wurtzite GaN [P63mc], interstitial Pt, charge +1, spin 1/2, about C1 symmetry, nucleus: Ga with 4 N at 1.90 to 1.95 Å, 3.63 Å from the atom with the most spin by r²SCAN on HSE06 geometries => ⁶⁹Ga nuclear quadrupole coupling eQV_zz/h -7.88 MHz, atomic spin population (Voronoi partitioning) 0.002 electrons
beta-Ga2O3 [C2/m], Be–vacancy complex (Be_Ga–V_Ga), charge -1, spin 1/2, on the Ga site with 4 O at a mean 1.84 Å and the Ga site with 6 O at a mean 2.00 Å, about C1 symmetry, nucleus: Ga with 4 O at 1.80 to 1.97 Å, 2.78 Å from the atom with the most spin by PBEsol on HSE06 geometries (remark: this charge is never the stable one; the ground state is unsure) => ⁶⁹Ga nuclear quadrupole coupling eQV_zz/h 45.5 MHz, atomic spin population (Voronoi partitioning) 0.000 electrons